Simulation summary

Formula; Symmetry; Case; Theory; Remark; Result
hydroxylated monoclinic HfO2(-111), with 2.3 terminal OH and 2.3 bridging OH per nm²; -; "surface Hf atom (bonded to 6 O, and to N of the adsorbate; 1.6 Å below the adsorbate-free surface's top heavy atom) beside the adsorbed product of the step O-H* + SiMe2(NMe2)2 → O-SiMe2(NMe2)* + HNMe2, coverage 0.76 per nm²"; r2SCAN ΔSCF on r2SCAN+rVV10 geometries; "its lab check passed, but had no case like this; its calibration, in a metal, may not carry over; the product may have lower forms; less sure for a transition metal in a compound"; Hf 4f7/2 binding energy (referenced to the vacuum level of the adsorbate-free surface, calibrated to one measured line) 21.52 eV
amorphous SiO2 film surface with an areal OH density of 4.1/nm²; -; "reaction [C2F3O2]* + Ru(tmm)(CO)3 → [C2F3O2]Ru(tmm)(CO)2* + CO (Ru(tmm)(CO)3 = tricarbonyl(trimethylenemethane)ruthenium) at a full inhibitor layer of CF3COOH (bound by CF3COOH + OH* → C2O2F3* + H2O; 3.4 per nm²), 1.45 nm² cell"; optB88-vdW//r2SCAN+rVV10; "not checked against measurements; an unconfirmed saddle; one patch of a glass that a learned potential made; the slab has a lower form"; "TS energy relative to separated reactants 1.05 eV; reaction barrier from the adsorbed state 1.83 eV"
RhAl; Pm-3m; off-center F on Rh's site; RPBE; not checked against measurements; "relative formation energy of F (most stable site = 0) under extreme Rh-rich conditions, at which a native defect forms at no energy cost 0.28 eV; relative formation energy of F (most stable site = 0) under extreme Al-rich conditions, at which a native defect forms at no energy cost 0.00 eV; relative formation energy of F (most stable site = 0) at chemical potentials midway between the two limits 0.00 eV"
*SiHBr3 → *SiBr3 + *H on NbSi2(10-12) (Si-terminated); -; -; harmonic transition-state theory on RPBE//rev-vdW-DF2; no saddle was found on the path; "log10 of the reverse rate coefficient in s⁻¹ per surface site at 300 °C, for unit coverages of the reacting species 6.0; log10 of the reactive sticking coefficient at 300 °C -7.0"
B-doped wurtzite Al0.67Sc0.33N with B on 16.7% of cation sites; -; (0001) film at -3% biaxial strain, one quasi-random Al24Sc16B8N48 cell, uniform polarization reversal through the layered hexagonal structure; PBEsol; -; half the switched polarization along c 117.8 μC/cm²
Σ15 (5-12)[11-2] symmetric tilt grain boundary in CsCl-type NiAl; -; -; r2SCAN; not checked against measurements; work of separation of the interface 3.45 J/m^2
Al(N(CH3)2)(dmap) adsorbed on Al-terminated θ-CuAl2(001); -; dmap: 1-dimethylamino-2-propoxide; rev-vdW-DF2; -; "nearest-neighbour distance from adsorbate Al to surface Al 2.61 Å; shortest Al-Cu distance (adsorbate Al, surface Cu) 2.71 Å; shortest O-Al distance (adsorbate O, surface Al) 1.92 Å; shortest N-Al distance (adsorbate N, surface Al) 2.09 Å; length of the longest C-C bond within the adsorbed species 1.53 Å; Al–O bond distance in the adsorbate 1.89 Å"
bare (110)-oriented molybdenum surface; -; "Si atom (in SiH; bonded to H, and to 3 Mo of the surface; one of 2 alike) of the adsorbed product of the step Si2H6 → SiH3* + SiH3*, coverage 0.89 per nm²"; r2SCAN ΔSCF on r2SCAN+rVV10 geometries; "not checked against measurements; the product may have lower forms"; "Si 2p3/2 core-level shift relative to Si bonded to 3 H and one Si in gas-phase Si2H6 after adding the work function of the adsorbate-free surface -2.19 eV; initial-state term of ΔEB(Si 2p3/2) relative to Si bonded to 3 H and Si in gaseous Si2H6 (adsorbate-free work function φ added to the surface EB) 1.01 eV; core-hole screening contribution to the Si 2p3/2 XPS shift from Si coordinated to 3 H and Si in Si2H6 vapor with the pre-adsorption surface work function added -3.20 eV"
Sn(OH)3-NHSn(OH)3 + H3O⁺ acid hydrolysis reaction (aq, Sn–N cleavage, cluster model of oxidized Sn nitride surface); -; 3 further explicit waters, etchant at 1 mol/L, hydrolysis; r2SCAN-D4/SMD//B3LYP-D4; "this method missed its lab check; includes the metal's uptake of water; the metal may hold too few waters; forms with a further bridge, which can be much lower, were left out"; "free energy of the pre-reaction complex with respect to the isolated reactants at 25 °C -111.5 kJ mol⁻¹; Gibbs free energy of the product complex relative to the separated reactants at 25 °C -113.4 kJ mol⁻¹"
monoclinic zirconium dioxide; P2_1/c; nitrogen interstitial, charge -2, spin 1/2, about C1 symmetry, nucleus: O with 4 Zr at 2.11 to 2.27 Å, 2.67 Å from the atom with the most spin; PBEsol on HSE06 geometries; this charge is never the stable one; "¹⁷O isotropic hyperfine coupling constant -9.54 MHz; electron–nuclear dipolar coupling constant T for ¹⁷O (A∥ = A_iso + 2T) -2.43 MHz; ¹⁷O quadrupole coupling constant -0.85 MHz; Voronoi atomic spin population ρ 0.014 electrons"
benzene adsorbed on bare W(110); -; coverage 0.88 per nm², intact; rev-vdW-DF2; the same calculation in r2SCAN+rVV10 missed its lab check; adsorption energy (negative if bound) -2.53 eV
amorphous Ga-Zn-O with Ga:Zn = 1:5; -; "Zn atom (with a share of the trapped electrons; neighbours O at 2.02, 2.06 and 2.17 Å; nearest metal Zn at 2.51 Å; 3.29 Å from the defect) at an O vacancy holding one H (charge -1; as H on metal; the missing O was bonded to 4 Zn; nearest metals Zn at 1.8 Å, Zn at 1.8 Å, Zn at 2.2 Å, Zn at 2.7 Å and Zn at 3.3 Å)"; HSE06 on r2SCAN geometries; "such values missed their lab check; a learned potential made the glass; metals trap two of the electrons, and in HSE06 such forms are almost never as stable as charge +1; the sign means little, as η is near 1"; "QCC C_Q for Zn-67 20.2 MHz; electric field gradient asymmetry parameter 0.91"